Computed values

Formula & Symmetry & Functional & Remark & Result \\
\hline
scandium(III) selenide (Sc2Se3) & R-3 & PBEsol & - & lowest zone-centre optic mode frequency (negative when imaginary) 90.62 cm^-1 \\
Nb2CuS5O & P1 & r2SCAN & - & mean bond length at the S site for 2-fold coordination 2.333 Å \\
Sc4BS3 & Cmmm & PET-MAD-S 1.6 (machine-learned potential) & - & atomic volume 17.3 Å³ per atom \\
antiperovskite Ca3SnO & Pm-3m & rev-vdW-DF2 & doubtful & lowest zone-centre optic mode frequency (negative when imaginary) 115.3 cm^-1 \\
GaMg2LiS4 & I-42m & AM05 & - & calculated Eg^dir 3.261 eV \\
Al3PtTi2 & Cmmm & EAM (force field) & doubtful: it relaxed to a cell whose proportions differ from the given one's by over 8% & bulk modulus 108 GPa \\
CuRbCl2 & P4/nmm & PBEsol & without LO-TO splitting & highest-frequency Γ mode without LO–TO splitting 261 cm^-1 \\
Tl3KFr2Cl6 & Amm2 & r2SCAN+rVV10 & - & formation enthalpy -1.68 eV/atom \\